At the r2SCAN level, tetragonal NpSi3 in P4/mmm shows a volume of 16.4 Å³/atom.
At the HSE06 level, tetragonal barium zirconium selenide in I4/mcm shows a volume of 28.2 Å³/atom.
At the Stillinger-Weber (force field) level, rhombohedral Cd4Hg3Se3Te4 in R3m shows an elastic constant C44 of 18.25 GPa, a Poisson's ratio (Hill average) of 0.309, a longitudinal speed of sound in a polycrystal of 3.277 km/s, a transverse speed of sound in a polycrystal of 1.721 km/s and an elastic Debye temperature of 182.2 K.
At the PBEsol level, tetragonal Mn2Zr2CGe2 in I4/mmm shows a volume of 14.1 Å³/atom.
According to PBEsol, PtPdCdIn in Pmmm has a density of states within about 0.2 eV of the Fermi level of 0.396 states/eV per atom.
According to WC, tetragonal IrCoAl2 in P4/mmm (under biaxial strain of +3% in the (001) plane, other dimensions fixed) has a net magnetic moment of 0.07 μB/atom.
According to r2SCAN, MoAs2 in Cmc21 (at 6 GPa) has a density of states within about 0.2 eV of the Fermi level of 0.163 states/eV per atom.
At the PBEsol level, rhombohedral erbium oxyfluoride (under biaxial strain of +2% in the (0001) plane) shows a lattice constant a of 3.836 Å, a lattice constant c of 18.42 Å, a density of 8.586 g/cm³, a mean distance to the nearest neighbour of 2.281 Å, a shortest distance from O to its first shell of neighbours of 2.219 Å and a longest distance from O to its first shell of neighbours of 2.277 Å. In the lab, unstrained ErOF (phase not stated) shows a density of 8.65 g/cm³. In the lab, unstrained ErOF (rhombohedral, R-3m) shows a = 3.782, c = 18.81 Å (hexagonal axes).